Formula & Symmetry & Theory & Remark & max. atomic spin moment m$_s$ [μB] \\
\hline
MnH2 & I4/mmm & optB88-vdW & not the ground state & 2.097 \\